Simulation summary

Within r2SCAN+rVV10, a lone Cu ad-atom on Au(100) is found to have a distance to the closest Au atom at the energetically most favorable site of 2.50 Å, a z_ad − z_top(clean) at the lowest-energy site of 1.22 Å, a Bader charge at the most stable site of 0.32 e and a Hirshfeld spin moment (absolute value) of the adsorbed atom at its global-minimum adsorption site of 0.00 Bohr magnetons.